Calculations on hexagonal close-packed Os (ε_biax = +1.6% in the (0001) plane) with PBEsol yield a phonon-limited resistivity at 300 K of 8 μΩ cm. As measured, unstrained Os (hexagonal, P63/mmc) has a resistivity of 9.5 μΩ cm (298 K).
Calculations on rock salt TiC (ε_biax = -1.2% in the (001) plane) with PBEsol yield a phonon-limited resistivity at 300 K of 11 μΩ cm. Experimentally, unstrained TiC (Fm-3m) has a resistivity of 70 μΩ cm (ceramic, 293 K).